Within r2SCAN+rVV10, an adsorbed niobium cluster of 2 atoms on clean TiC(100) (lowest flat-lying form) is found to have a shortest Nb-Nb distance within the cluster of 2.38 Å, a shortest distance to a surface C atom of 2.14 Å, a net Bader charge on the cluster of 1.42 e, a net Hirshfeld spin moment on the cluster of 0.0 μB and an adhesion energy against the free cluster frozen in this shape (positive if bound) of 6.97 eV. Within r2SCAN+rVV10, Nb4 cluster adsorbed on the clean (1̄11) surface of monoclinic HfO₂ (lowest flat-lying form) is found to have a shortest Nb-Nb distance within the cluster of 2.29 Å, a shortest distance to a surface O atom of 2.15 Å, a net Bader charge on the cluster of 1.08 e, a net Hirshfeld spin moment on the cluster of 0.0 μB and an adhesion energy against the free cluster frozen in this shape (positive if bound) of 8.18 eV. Within r2SCAN+rVV10, Nb ad-cluster of 4 atoms on Al(111) (lowest flat-lying form) is found to have a shortest Nb-Nb distance within the cluster of 2.31 Å, a shortest distance to a surface Al atom of 2.61 Å, a net Hirshfeld spin moment on the cluster of 0.4 μB and an adhesion energy against the free cluster frozen in this shape (positive if bound) of 9.94 eV. a 6-atom Nb nanocluster on the clean (101̄0) face of wurtzite-type ZnO (lowest heaped or upright form) was studied in r2SCAN+rVV10, where its shortest Nb-Nb distance within the cluster equals 2.32 Å, its shortest distance to a surface O atom equals 2.11 Å, its net Bader charge on the cluster equals 2.85 e, its net Hirshfeld spin moment on the cluster equals 0.2 μB and its adhesion energy against the free cluster frozen in this shape (positive if bound) equals 9.57 eV. Within r2SCAN+rVV10, Nb 5-mer on Si(111) with a complete CH₃ termination of one CH₃ on every top Si atom (lowest heaped or upright form) is found to have a shortest Nb-Nb distance within the cluster of 2.43 Å, a shortest distance to a surface H atom of 2.29 Å, a net Bader charge on the cluster of 0.39 e, a net Hirshfeld spin moment on the cluster of 1.1 μB and an adhesion energy against the free cluster frozen in this shape (positive if bound) of 1.21 eV. a 4-atom Nb cluster on α-cristobalite SiO2(101) with 2.4 OSiMe3 and 2.4 OH per nm² (lowest heaped or upright form) was studied in r2SCAN+rVV10 (remark: may include a change of the surface itself; an atom lies within the surface), where its shortest Nb-Nb distance within the cluster equals 2.34 Å, its shortest distance to a surface H atom equals 2.15 Å, its net Bader charge on the cluster equals 1.45 e, its net Hirshfeld spin moment on the cluster equals 1.5 μB and its adhesion energy against the free cluster frozen in this shape (positive if bound) equals 2.60 eV.